First-principles data

Formula; Case; Functional; Remark; Most stable charge state for EF at the valence band maximum of monoclinic HfO2 [e]; Stable charge state at EF = E_CBM of monoclinic HfO2 [e]
hydrogen at an interstitial site near the junction of monoclinic-phase HfO2(001) and amorphous SiO2; d = 0.5 Å from interface 2 into a-SiO2, bonding: 1 O (q = +1), 2 Hf (q = -1); HSE06; "one site in one model; shallow levels aren't counted"; 1; -1